CH3-functionalized silicon (111) with a single Si-CH3 bond at each outermost atom, etch step (*Si)3Si(CH3) + HCl(g) → (*Si)2SiCl(CH3) + *SiH (HCl breaking the Si-Si back bond), 1.15 nm² cell | HSE06-D3(BJ)//r2SCAN+rVV10 with a CCSD(T) cluster correction (remark: not checked against measurements) | adsorption energy ΔE_ads of the unreacted species (more negative = more strongly bound) -0.13 eV | reaction energy ΔE_r (product relative to isolated reactants) 1.01 eV